DFT results

When FeRe2 [I4/mmm] is calculated with r2SCAN meta-GGA, the site magnetic moment (max.) is 2.91 μ_B, the saturation magnetization is 0.93 T, the Fermi-level spin polarization magnitude is 5 % and the energy of the lowest non-ferromagnetic order relative to the ferromagnetic state is 6 meV per magnetic atom.
We ran r2SCAN meta-GGA on AlNi12Ti3 [Im-3m] and found that its transport spin polarisation Pt (negative for minority spin) is 0.00 %, its smallest principal plasma frequency is 2.53 eV, its maximum plasma frequency over all directions is 2.53 eV, its ρλ is 25.0 10⁻¹⁶ Ω m², its resistivity times electron mean free path along the axis where the product is smallest is 25.0 10⁻¹⁶ Ω m² and its resistivity–mean free path product along the least favorable axis is 25.0 10⁻¹⁶ Ω m².
When ZrSe2 [P-3m1] is calculated with HSE06 hybrid DFT, the net spin moment is 0.0 Bohr magnetons per atom.
We ran r2SCAN meta-GGA on Ta3GeSi5 [C2] and found that its mean energy for a set of vacant lattice sites is 1.66 eV.
We ran r2SCAN meta-GGA on BeZnSe2 [Pmc2_1] and found that its elastic shear modulus is 40 GPa and its modulus of elasticity in tension is 101 GPa.
When the (20-1) surface of WTi4Sc3N8 [Cm] (sites: 2) is calculated with RPA, on RPBE's structures, the ΔE_ads of CO at the RPA level is -1.14 eV.
We ran r2SCAN meta-GGA on AuPS [Pnma] and found that its elastic shear modulus is 16 GPa and its modulus of elasticity in tension is 41 GPa.
When olivine-type Cd2GeO4 [Pnma] is calculated with HSE06 hybrid DFT, the net spin moment is 0.0 Bohr magnetons per atom.
We ran r²SCAN+rVV10 on AlSr3N3 [P2_1/c] and found that its mass density is 4.67 g/cm³, its energy relative to competing phases is 4 meV atom⁻¹ and its cohesive energy is 4.50 eV per atom.
We ran r2SCAN meta-GGA on SmZr2N3 [C2/m] and found that its average volume per atom is 13 Å³ per atom.
When monoclinic BaBiO3 [C2/m] is calculated with r2SCAN meta-GGA, the net spin moment is 0.0 Bohr magnetons per atom.
When the (001) surface of AuIrCr [P4/nmm] is calculated with r2SCAN meta-GGA, the vacuum work function is 4.4 eV.